When a substitutional cobalt impurity at the aluminum site (CoAl) in AlN (aluminum nitride) is calculated with r2SCAN meta-GGA, the width of the defect's emission band at half its height, at 300 K is 0.56 eV and the defect's Huang-Rhys factor is 6.7.